First-principles data

Q: What does r²SCAN shifted to the HSE06 gap give for trigonal SrErIO6 [P-31c] (remark: 4f levels left out)?
A: The onset of direct absorption at 1 per μm is 5.11 eV, the calculated onset above band gap is 0.57 eV, the onset of direct absorption at 10 per μm is 5.56 eV, the direct absorption at 589 nm is 0.00 per μm and the efficiency of an ideal solar cell 0.5 μm thick by direct absorption is 0.0 %.

Task: estimate the r²SCAN shifted to the HSE06 gap result for monoclinic KB5O7(OH)2 [P21/c].
Answer: onset of direct absorption at 1 per μm 8.17 eV, calculated onset above band gap 0.49 eV, onset of direct absorption at 10 per μm 8.67 eV, direct absorption at 589 nm 0.00 per μm and efficiency of an ideal solar cell 0.5 μm thick by direct absorption 0.0 %

Q: What does r²SCAN shifted to the HSE06 gap give for tetragonal Y3Si6N11 [P4bm]?
A: The onset of direct absorption at 1 per μm is 4.74 eV, the calculated onset above band gap is 0.43 eV, the onset of direct absorption at 10 per μm is 4.91 eV, the direct absorption at 589 nm is 0.00 per μm and the efficiency of an ideal solar cell 0.5 μm thick by direct absorption is 0.0 %.

Q: What does r²SCAN shifted to the HSE06 gap give for orthorhombic AgI3O8 [Pnc2]?
A: The onset of direct absorption at 1 per μm is 3.82 eV, the calculated onset above band gap is 0.09 eV, the onset of direct absorption at 10 per μm is 4.23 eV, the direct absorption at 589 nm is 0.00 per μm and the efficiency of an ideal solar cell 0.5 μm thick by direct absorption is 0.2 %.

Q: What does r²SCAN shifted to the HSE06 gap give for orthorhombic SbO(AsO4) [P212121]?
A: The onset of direct absorption at 1 per μm is 4.59 eV, the calculated onset above band gap is 0.62 eV, the onset of direct absorption at 10 per μm is 5.51 eV, the direct absorption at 589 nm is 0.00 per μm and the efficiency of an ideal solar cell 0.5 μm thick by direct absorption is 0.0 %.

Q: What does r²SCAN+rVV10 shifted to the HSE06 gap give for monoclinic C11H11ClN4O2 [Cc]?
A: The onset of direct absorption at 1 per μm is 4.10 eV, the calculated onset above band gap is 0.01 eV, the onset of direct absorption at 10 per μm is 4.10 eV, the direct absorption at 589 nm is 0.00 per μm and the efficiency of an ideal solar cell 0.5 μm thick by direct absorption is 0.0 %.

Task: estimate the r²SCAN shifted to the HSE06 gap result for HgCrTeO6 [C2/c].
Answer: onset of direct absorption at 1 per μm 2.90 eV, calculated onset above band gap 0.05 eV, onset of direct absorption at 10 per μm 4.05 eV, direct absorption at 589 nm 0.00 per μm and efficiency of an ideal solar cell 0.5 μm thick by direct absorption 4.1 %

Task: estimate the r²SCAN shifted to the HSE06 gap result for trigonal MgTiWO6 [P-31c].
Answer: onset of direct absorption at 1 per μm 4.53 eV, calculated onset above band gap 0.12 eV, onset of direct absorption at 10 per μm 4.62 eV, direct absorption at 589 nm 0.00 per μm and efficiency of an ideal solar cell 0.5 μm thick by direct absorption 0.0 %

Task: estimate the r²SCAN+U shifted to the HSE06 gap result for tetragonal NiCoGaO4 [P4122].
Answer: onset of direct absorption at 1 per μm 3.54 eV, calculated onset above band gap 0.16 eV, onset of direct absorption at 10 per μm 3.96 eV, direct absorption at 589 nm 0.00 per μm and efficiency of an ideal solar cell 0.5 μm thick by direct absorption 1.0 %

Task: estimate the r²SCAN shifted to the HSE06 gap result for monoclinic LaTa2O5N [P21].
Answer: onset of direct absorption at 1 per μm 3.84 eV, calculated onset above band gap 0.19 eV, onset of direct absorption at 10 per μm 4.18 eV, direct absorption at 589 nm 0.00 per μm and efficiency of an ideal solar cell 0.5 μm thick by direct absorption 0.2 %

Task: estimate the r²SCAN shifted to the HSE06 gap result for matlockite (PbClF) [P4/nmm].
Answer: onset of direct absorption at 1 per μm 5.34 eV, calculated onset above band gap 0.81 eV, onset of direct absorption at 10 per μm 5.42 eV, direct absorption at 589 nm 0.00 per μm and efficiency of an ideal solar cell 0.5 μm thick by direct absorption 0.0 %

Q: What does r²SCAN shifted to the HSE06 gap give for monoclinic BaYInO4 [P21/c]?
A: The onset of direct absorption at 1 per μm is 4.58 eV, the calculated onset above band gap is 0.39 eV, the onset of direct absorption at 10 per μm is 5.40 eV, the direct absorption at 589 nm is 0.00 per μm and the efficiency of an ideal solar cell 0.5 μm thick by direct absorption is 0.0 %.

Q: What does r²SCAN+rVV10 shifted to the HSE06 gap give for triclinic C8H7CoN3OS2 [P-1]?
A: The onset of direct absorption at 1 per μm is 3.51 eV, the calculated onset above band gap is 0.01 eV, the onset of direct absorption at 10 per μm is 3.80 eV, the direct absorption at 589 nm is 0.00 per μm and the efficiency of an ideal solar cell 0.5 μm thick by direct absorption is 1.0 %.

Task: estimate the r²SCAN+U shifted to the HSE06 gap result for LiHf2VF11 [C2/m].
Answer: onset of direct absorption at 1 per μm 3.87 eV, calculated onset above band gap 0.00 eV, onset of direct absorption at 10 per μm 4.33 eV, direct absorption at 589 nm 0.00 per μm and efficiency of an ideal solar cell 0.5 μm thick by direct absorption 0.1 %

Task: estimate the r²SCAN shifted to the HSE06 gap result for tetragonal K2Li2SeS [P4mm].
Answer: onset of direct absorption at 1 per μm 3.85 eV, calculated onset above band gap 0.06 eV, onset of direct absorption at 10 per μm 4.60 eV, direct absorption at 589 nm 0.00 per μm and efficiency of an ideal solar cell 0.5 μm thick by direct absorption 0.2 %

Q: What does r²SCAN+rVV10 shifted to the HSE06 gap give for trigonal Cs3KZn2Br8 [P-3m1]?
A: The onset of direct absorption at 1 per μm is 5.17 eV, the calculated onset above band gap is 0.03 eV, the onset of direct absorption at 10 per μm is 5.97 eV, the direct absorption at 589 nm is 0.00 per μm and the efficiency of an ideal solar cell 0.5 μm thick by direct absorption is 0.0 %.

Task: estimate the r²SCAN+U shifted to the HSE06 gap result for RbAlCrF6 [Imma].
Answer: onset of direct absorption at 1 per μm 5.32 eV, calculated onset above band gap 1.64 eV, onset of direct absorption at 10 per μm 9.92 eV, direct absorption at 589 nm 0.00 per μm and efficiency of an ideal solar cell 0.5 μm thick by direct absorption 0.1 %

Task: estimate the r²SCAN+U shifted to the HSE06 gap result for monoclinic Na2GaCrO4 [P2/m].
Answer: onset of direct absorption at 1 per μm 5.13 eV, calculated onset above band gap 0.25 eV, onset of direct absorption at 10 per μm 6.08 eV, direct absorption at 589 nm 0.00 per μm and efficiency of an ideal solar cell 0.5 μm thick by direct absorption 0.0 %

Q: What does r²SCAN+rVV10 shifted to the HSE06 gap give for triclinic RbPuSiS4 [P-1]?
A: The onset of direct absorption at 1 per μm is 2.92 eV, the calculated onset above band gap is 0.02 eV, the onset of direct absorption at 10 per μm is 4.58 eV, the direct absorption at 589 nm is 0.00 per μm and the efficiency of an ideal solar cell 0.5 μm thick by direct absorption is 5.3 %.

Task: estimate the r²SCAN+U shifted to the HSE06 gap result for tavorite LiFe(SO4)F.
Answer: onset of direct absorption at 1 per μm 5.08 eV, calculated onset above band gap 0.90 eV, onset of direct absorption at 10 per μm 7.63 eV, direct absorption at 589 nm 0.00 per μm and efficiency of an ideal solar cell 0.5 μm thick by direct absorption 0.0 %

Task: estimate the r²SCAN+rVV10 shifted to the HSE06 gap result for monoclinic Ca5MgCl12 [C2/m].
Answer: onset of direct absorption at 1 per μm 6.93 eV, calculated onset above band gap 0.22 eV, onset of direct absorption at 10 per μm 7.39 eV, direct absorption at 589 nm 0.00 per μm and efficiency of an ideal solar cell 0.5 μm thick by direct absorption 0.0 %

Task: estimate the r²SCAN+rVV10 shifted to the HSE06 gap result for C19H18OS [P-1].
Answer: onset of direct absorption at 1 per μm 3.16 eV, calculated onset above band gap 0.07 eV, onset of direct absorption at 10 per μm 3.17 eV, direct absorption at 589 nm 0.00 per μm and efficiency of an ideal solar cell 0.5 μm thick by direct absorption 2.5 %

Task: estimate the r²SCAN shifted to the HSE06 gap result for Na2MgH4 [I41/acd].
Answer: onset of direct absorption at 1 per μm 4.94 eV, calculated onset above band gap 0.40 eV, onset of direct absorption at 10 per μm 5.61 eV, direct absorption at 589 nm 0.00 per μm and efficiency of an ideal solar cell 0.5 μm thick by direct absorption 0.0 %

Task: estimate the r²SCAN+rVV10 shifted to the HSE06 gap result for triclinic C11H16N2O5S [P-1].
Answer: onset of direct absorption at 1 per μm 3.12 eV, calculated onset above band gap 0.09 eV, onset of direct absorption at 10 per μm 3.44 eV, direct absorption at 589 nm 0.00 per μm and efficiency of an ideal solar cell 0.5 μm thick by direct absorption 3.1 %

Q: What does r²SCAN shifted to the HSE06 gap give for tetragonal LiSiBS4 [I-4]?
A: The onset of direct absorption at 1 per μm is 4.52 eV, the calculated onset above band gap is 0.47 eV, the onset of direct absorption at 10 per μm is 5.02 eV, the direct absorption at 589 nm is 0.00 per μm and the efficiency of an ideal solar cell 0.5 μm thick by direct absorption is 0.0 %.

Q: What does r²SCAN shifted to the HSE06 gap give for Na2TbHoS4 [P2/m] (remark: 4f levels left out)?
A: The onset of direct absorption at 1 per μm is 3.98 eV, the calculated onset above band gap is 0.79 eV, the onset of direct absorption at 10 per μm is 4.04 eV, the direct absorption at 589 nm is 0.00 per μm and the efficiency of an ideal solar cell 0.5 μm thick by direct absorption is 0.1 %.

Q: What does r²SCAN shifted to the HSE06 gap give for Ac2O(CN2)2 [C2/c]?
A: The onset of direct absorption at 1 per μm is 5.13 eV, the calculated onset above band gap is 0.29 eV, the onset of direct absorption at 10 per μm is 5.42 eV, the direct absorption at 589 nm is 0.00 per μm and the efficiency of an ideal solar cell 0.5 μm thick by direct absorption is 0.0 %.

Task: estimate the r²SCAN+U shifted to the HSE06 gap result for rhombohedral Li2CdMnF6 [R3].
Answer: onset of direct absorption at 1 per μm 5.35 eV, calculated onset above band gap 1.19 eV, onset of direct absorption at 10 per μm 7.56 eV, direct absorption at 589 nm 0.00 per μm and efficiency of an ideal solar cell 0.5 μm thick by direct absorption 0.0 %

Q: What does r²SCAN+rVV10 shifted to the HSE06 gap give for triclinic C17H13AgClN3O4S [P-1]?
A: The onset of direct absorption at 1 per μm is 2.76 eV, the calculated onset above band gap is 0.02 eV, the onset of direct absorption at 10 per μm is 3.27 eV, the direct absorption at 589 nm is 0.00 per μm and the efficiency of an ideal solar cell 0.5 μm thick by direct absorption is 5.4 %.

Q: What does r²SCAN shifted to the HSE06 gap give for monoclinic LiScP2O7 [P21]?
A: The onset of direct absorption at 1 per μm is 7.22 eV, the calculated onset above band gap is 0.17 eV, the onset of direct absorption at 10 per μm is 7.31 eV, the direct absorption at 589 nm is 0.00 per μm and the efficiency of an ideal solar cell 0.5 μm thick by direct absorption is 0.0 %.

Task: estimate the r²SCAN+rVV10 shifted to the HSE06 gap result for tetragonal KLiIn2Br8 [I-4m2].
Answer: onset of direct absorption at 1 per μm 3.94 eV, calculated onset above band gap 0.03 eV, onset of direct absorption at 10 per μm 4.53 eV, direct absorption at 589 nm 0.00 per μm and efficiency of an ideal solar cell 0.5 μm thick by direct absorption 0.1 %

Q: What does r²SCAN+rVV10 shifted to the HSE06 gap give for C36H34CoN2O6 [P-1]?
A: The onset of direct absorption at 1 per μm is 2.89 eV, the calculated onset above band gap is 0.24 eV, the onset of direct absorption at 10 per μm is 3.59 eV, the direct absorption at 589 nm is 0.00 per μm and the efficiency of an ideal solar cell 0.5 μm thick by direct absorption is 3.4 %.